Compound  Symmetry  System  Functional  Remark  Calculated bandgap [eV]  experiment
Pt<sub>5</sub>Li<sub>4</sub>  #139  -  GAM  -  0.00  -
alpha-PbO<sub>2</sub>  #60  at 8 GPa  r2SCAN  doubtful: the gap is so narrow that the bands may be crossed or inverted  0.03  PbO2 (β, P42/mnm) at ambient pressure: optical gap 1.7 eV
FeCo<sub>2</sub>Al<sub>4</sub>  #139  -  PBEsol  -  0.00  -
BaAuAlF<sub>6</sub>  #149  at 1.5 GPa  GW (G0W0 from HSE06)  -  5.46  -
YFe<sub>2</sub>Ge<sub>2</sub>  #139  +2.25% biaxial strain in the (001) plane  MVS  -  0.00  unstrained YFe2Ge2 (ThCr2Si2 type, I4/mmm): band gap 0 eV (a metal, no gap)
Na<sub>2</sub>Sc<sub>2</sub>As<sub>2</sub>O  #139  +3.6% uniaxial strain along [001], other dimensions held  r2SCAN  -  0.00  -
As4Se5  P21/m  -  GW (G0W0 from r2SCAN)  -  2.34  -
Cs<sub>2</sub>Rb<sub>2</sub>KCuSb<sub>2</sub>  #166  +2% biaxial strain in the (10-10) plane  GW (G0W0 from r2SCAN)  -  1.48  -